V0.75Mo2.25B2 in P4/mbm, #127, random solid solution
functional: DFT (r2SCAN)
volume: 11.0 Å³ per atom

Sr2GaAlSe5 in Cmc2_1, #36, Mg substituting for Al (MgAl)
functional: r²SCAN+rVV10 with HSE06 band edges
remark: further charges may be stable
emission width at 300 K (electron capture at charge 0): 0.46 eV

bixbyite In2O3 in Ia-3, C on O's site next to F on O's site
functional: hybrid DFT (HSE06)
remark: the host may rearrange around C_O–F_O(+5); C_O–F_O(+5) may not be converged; C_O(+6) may not be converged
binding energy (positive if they attract) (Fermi level at mid-gap): -1.23 eV

SrMgCo2F8 in P2/m, (011) surface, ending in half a plane of MgF2 over F, from the bulk band edges
functional: hybrid DFT (HSE06)
electron affinity: 2.14 eV

CaTiF6 in Fm-3m, #225, (100) slab, F termination above CaTiF4
functional: DFT (r2SCAN)
surface energy: 0.32 J/m²

alpha-Mg2V2O7, (010) slab, O (out of MgO5) termination above V, O, MgO4 (out of MgO5) and Mg, from the bulk band edges
functional: hybrid DFT (HSE06)
ionization energy: 9.35 eV

filled β-Mn-type Mo3Pd2N, (100) slab, Mo termination above Pd
functional: DFT (r2SCAN)
surface energy: 2.71 J/m²

BaAg2CuV2O8 in P-1, #2
functional: DFT (r2SCAN)
formation energy: -1.99 eV per atom